Simulation summary

MACE-MPA-0 (machine-learned potential) run on C2CaRh2 (Fddd, No. 70) finished: ΔHf = -0.08 eV atom⁻¹
HSE06+D3 run on As2Se3 (P-3m1, No. 164), at 4 GPa finished: calculated energy gap = 0.61 eV [experiment: As2Se3 (amorphous) at ambient pressure: optical gap 1.7 eV (optical absorption edge)]
r²SCAN run on LiMoNaSe4 (I-4, No. 82) finished: mean atomic volume = 32.2 Å3/atom
GGA-PBEsol run on Hg2Mg2NiRh (C2, No. 5) finished: volumetric mass density = 8.855 g/cm^3, average nearest-neighbor distance = 2.613 Å, unit cell dimension a = 8.118 Å, b lattice parameter = 6.586 Å, unit-cell parameter c = 5.680 Å, angle between the a and c axes of the conventional cell = 131.0 deg